Simulation summary

With LDA, we obtain for a neutral vacancy on the P sublattice (site 1 of 2) in ordered AlP0.4Sb0.6 [R3m, #160] (supercell size: 70 atoms, reference: pure elements) (remark: doubtful: it includes the strain energy of another functional's geometry) an energy of formation of 3.4 eV.